Computed values

According to MACE-MPA-0 (machine-learned potential), a (001)-oriented surface of CoNiAl₂ (Cmcm) (6.1-Å-thick slab) has a surface energy of 1.74 J/m². According to LDA, a (112̄0)-oriented surface of Ca₂N (R3̄m) (7.1-Å-thick slab) (remark: doubtful: it includes the strain energy of another functional's geometry) has a surface energy of 0.89 J/m². According to PET-OMat-S (machine-learned potential), a (101̄0)-oriented surface of melonite (NiTe₂) (10.0-Å-thick slab) has a surface energy of 0.38 J/m². According to PET-OMat-S (machine-learned potential), the (100) surface of Mn2HgS3 (Imm2) (4.1 Å film) has a surface energy of 0.32 J/m². According to r²SCAN, the (110) surface of Mo (Im-3m) (11.2 Å film) has a surface energy of 3.08 J/m². Measurements on Mo (bcc, Im-3m) find a mean surface energy of 2.2 J/m². At the GGA-PBE level, a (100)-oriented surface of PtNiAl₂ (Pmn2₁) (4.1-Å-thick slab) shows a surface energy of 1.64 J/m². According to TPSS, the (10-10) surface of Pb3S2Se (P-3m1) (7.3 Å film) (remark: doubtful: it includes the strain energy of another functional's geometry) has a surface energy of 0.36 J/m². According to BKS (force field), the (001) surface of α-cristobalite SiO2 (P41212) (8.8 Å film) has a surface energy of 3.12 J/m². Experimentally, SiO2 (amorphous) has a mean surface energy of 0.259 J/m² (296 K, heat of solution). At the GGA-PBEsol level, the (11-20) surface of Sn2GeSeTe2 (P3m1) (4.3 Å film) shows a surface energy of 0.27 J/m². At the MACE-MPA-0 (machine-learned potential) level, a (111)-oriented surface of cuprite (Cu₂O) (7.3-Å-thick slab) shows a surface energy of 0.79 J/m². According to LDA, a (110)-oriented surface of ScInN₂ (P4/mmm) (9.1-Å-thick slab) (remark: doubtful: it includes the strain energy of another functional's geometry) has a surface energy of 1.21 J/m². At the GGA-PBE level, the (110) surface of TiCo2Be (Fm-3m) (5.9 Å film) shows a surface energy of 2.53 J/m². At the LDA level, a (001)-oriented surface of PdTe₂ (Pa3̄) (10.0-Å-thick slab) (remark: doubtful: it includes the strain energy of another functional's geometry) shows a surface energy of 0.59 J/m². According to GGA-PBEsol, a (010)-oriented surface of Pb₅Se₂Te₃ (C2/m) (9.5-Å-thick slab) has a surface energy of 0.28 J/m². According to GGA-PBEsol, a (010)-oriented surface of orthorhombic WP₂ (22.4-Å-thick slab) (remark: doubtful: it includes the strain energy of another functional's geometry) has a surface energy of 1.73 J/m². At the RPBE+D3 level, the (11-20) surface of Zn3SeTe2 (P3m1) (4.3 Å film) (remark: doubtful: it includes the strain energy of another functional's geometry) shows a surface energy of 0.31 J/m². At the RPBE level, a (010)-oriented surface of Nb₂O₅ (Pmmn) (12.9-Å-thick slab) (remark: doubtful: it includes the strain energy of another functional's geometry) shows a surface energy of 0.30 J/m². At the r²SCAN level, a (100)-oriented surface of WMo₃C₄ (Imm2) (4.3-Å-thick slab) (remark: doubtful: it includes the strain energy of another functional's geometry) shows a surface energy of 3.75 J/m². According to PET-OMat-S+D3(BJ) (machine-learned potential), the (11-20) surface of InGa4As4Sb (R3m) (4.1 Å film) has a surface energy of 0.60 J/m². At the LDA level, the (001) surface of AlGaP2 (Pmmn) (21.6 Å film) shows a surface energy of 0.77 J/m². At the PET-OMat-S (machine-learned potential) level, a (100)-oriented surface of AgCuSn (I4/mmm) (6.2-Å-thick slab) (remark: doubtful: the cells may differ in a second way, such as a distortion that only some of them made, so their differences needn't come from the stated change) shows a surface energy of 0.72 J/m². According to LDA, a (010)-oriented surface of Ge₂SiC₃ (Cm) (9.6-Å-thick slab) (remark: doubtful: it includes the strain energy of another functional's geometry) has a surface energy of 1.58 J/m². According to SevenNet-l3i5 (machine-learned potential), a (112̄0)-oriented surface of NbMoAs₂ (P6̄m2) (7.9-Å-thick slab) has a surface energy of 0.87 J/m². At the PBE+D3(BJ) level, a (112̄0)-oriented surface of InAl₄P₃As₂ (R3m) (8.0-Å-thick slab) (remark: doubtful: it includes the strain energy of another functional's geometry) shows a surface energy of 0.99 J/m².